AuAsO4 (C2/c), vacancy on the O sublattice, site 8f at 0.18 0.09 0.78 | r2SCAN with HSE06 band edges (remark: further charges may be stable) | (0/−1) level relative to the valence band maximum 3.12 eV | (0/−1) level's depth below the conduction band minimum 0.60 eV